Compound & Symmetry & Functional & Net moment [μB per atom] \\
\hline
X2-Sc2SiO5 & C2/c & r²SCAN & 0.00 \\
BaAg2 & Imma & GGA-PBEsol & 0.00 \\
Ce$_2$N$_2$Te & C2/m & r2SCAN+rVV10 & 0.00 \\
ruthenium iridium boride Ru$_2$Ir$_2$B & P6$_3$/mmc & r²SCAN & 0.00 \\
Ni6InSb & I4/mmm & r²SCAN & 0.12 \\
RbHS & P2$_1$/m & r2SCAN+rVV10 & 0.00 \\
Tl2Cd3Br8 & R-3m & r2SCAN+rVV10 & 0.00 \\
cerium zirconium silicide CeZrSi$_2$ & P2$_1$/m & r²SCAN & 0.00 \\
LaTeI & Pmmn & rev-vdW-DF2 & 0.00 \\
calcium iridium tantalum oxide Ca$_2$IrTaO$_6$ & R$\bar{3}$ & r²SCAN & 0.00 \\
barium germanide BaGe & Cmcm & GGA-PBE & 0.00 \\
magnesium zinc fluoride Mg$_2$ZnF$_6$ & P4$_2$/mnm & r²SCAN & 0.00 \\
NaInGeO4 & Pnma & r2SCAN+rVV10 & 0.00 \\
nickel aluminum silicide Ni$_5$Al$_3$Si$_7$ & I$\bar{4}$m2 & r²SCAN & 0.00 \\
Pb$_3$Bi intermetallic & Pm$\bar{3}$m & r2SCAN+rVV10 & 0.00 \\
antiperovskite Yb$_3$SnO & Pm$\bar{3}$m & r2SCAN+rVV10 & 0.00 \\
zirconium platinum phosphide ZrPt$_5$P & P4/mmm & r²SCAN & 0.00 \\
Pd$_6$Ge$_2$P & Pnma & r²SCAN & 0.00 \\
TcPt3B & P3m1 & r²SCAN & 0.00 \\
Cu$_3$PO$_4$ & C2/c & r²SCAN & 0.00 \\
ThCr2Si2-type SrPd$_2$Sb$_2$ & - & r2SCAN+rVV10 & 0.00 \\
calcium magnesium silicide CaMgSi & I4/mmm & r²SCAN & 0.00 \\
CsCl-type ScPd & - & GGA-PBE & 0.00 \\
TiVRe$_2$ intermetallic & Fm$\bar{3}$m & r2SCAN+rVV10 & 0.00 \\
bismuth cobalt gallium oxide Bi$_2$Co$_2$Ga$_2$O$_9$ & Pbam & r2SCAN+U & 0.00 \\
magnesium aluminum telluride MgAl$_2$Te$_4$ & P3m1 & vdW-DF3-opt2 & 0.00 \\
CoSn17Se35F & Cm & r2SCAN+rVV10 & 0.00 \\
PaOs intermetallic & Pm$\bar{3}$m & GGA-PBE & 0.00 \\
Ca2CuSi2 & Cmcm & r²SCAN & 0.00 \\
NaB$_5$C & P4mm & r²SCAN & 0.00 \\
LaIrZnSnGe & P4/nmm & r²SCAN & 0.00 \\
barium scandium oxide Ba$_3$Sc$_4$O$_9$ & R$\bar{3}$ & r²SCAN & 0.00 \\